Crystal	Space group	Case	Method	Remark	Result
CuO6Ru2	No. 136	neutral Cu_Ru, 36-atom cell, μi = μi(pure element)	PET-OMAD-S (machine-learned potential)	-	formation energy 2.54 eV
CdSb2Sr2(110) slab	No. 36	9.1 Å thick layer	HSE06	-	mean distance to the closest neighbouring atom 2.984 Å; slab thickness between the outermost nuclei 8.589 Å; shortest interatomic distance 2.787 Å
Cu2C2N2SeS	Cm	-	PBEsol	-	formation energy per atom 0.23 eV atom⁻¹
Co3V(0001) slab	No. 166	13.9 Å thick layer	r2SCAN	doubtful	DOS within ~0.2 eV of EF 0.629 states/eV per atom; spin polarization P close to the Fermi level -75.03 %; maximum spin magnetic moment on a single atom 1.750 Bohr magnetons
Ga3N2P(11-20) slab	No. 156	5.1 Å thick layer	r2SCAN	-	surface energy per unit area 1.00 J/m^2
Al2AsB3P4	No. 160	-	r2SCAN	-	cell length a 3.496 Å; c 43.89 Å
AlF6In2(010) slab	No. 12	14.5 Å thick layer	r2SCAN+D4	-	DOS within ~0.2 eV of EF 0.052 states/eV per atom
AlNiSc	No. 157	Ge_Al, 1-in-9 replacement	optB88-vdW	doubtful: it includes the strain energy of another functional's geometry	substitutional energy -0.14 eV
CsCuCoS2	I-4m2	(100) surface, 7.7 Å film	PBEsol	-	calculated band gap 0.00 eV
Ga5RuSc	No. 123	neutral Ga_Sc, simulation box of 28 atoms	r2SCAN	-	average outward displacement of the defect's nearest neighbors -0.007 Å; maximum displacement of a host atom from its unrelaxed position 0.116 Å
CaGe6Mg8Sr	No. 139	-	r2SCAN	-	volumetric mass density 3.534 g/cm3; mean distance to the closest neighbouring atom 2.765 Å; cell length a 6.370 Å; c 17.55 Å; mean Sr–neighbor distance (16 nearest neighbors) 3.507 Å; mean Ca–neighbor distance (16 nearest neighbors) 3.503 Å
C4O3Zr8	No. 12	neutral Vac_Zr (next to 3 C and 2 O), 30-atom cell, μi = μi(pure element)	r2SCAN	-	formation energy 3.59 eV